Computed values

Calculations on AgBSe2 (#122) with GGA-PBEsol yield a conduction-band effective mass of 0.37 m₀.
Calculations on CdInAsTe (R3m) with GGA-PBEsol (remark: without LO-TO splitting) yield a highest optical phonon frequency at Γ of 202 cm⁻¹.